Calculated properties

| Compound | Method | Remark | Adatom migration barrier for hopping in the most favourable direction [eV] |
|---|---|---|---|
| single Cu adatom on Ru(0001) with Mo in a quarter of its top layer | PBEsol | not checked against measurements; the added element's arrangement is assumed | 0.234 |
| individual molybdenum atom adsorbed on the (111) surface of copper under an equibiaxial compressive strain of 3% | RPBE | not checked against measurements | 0.010 |